Simulation summary

Task: estimate the r2SCAN meta-GGA result for the (100) surface of ZrMoN (No. 129) (8.0 Å thin film).
Answer: mean nearest-neighbor separation 2.151 angstrom, z$_{max}$ − z$_{min}$ of the slab's atomic positions 6.257 angstrom and shortest interatomic distance 2.073 angstrom